monoclinic SnCuO₂ [Pm] by PBE → energy of formation -0.9 eV/atom
tetragonal Co₂NiAl [I4/mmm] by SevenNet-0 (machine-learned potential) → volume 11 Å³/atom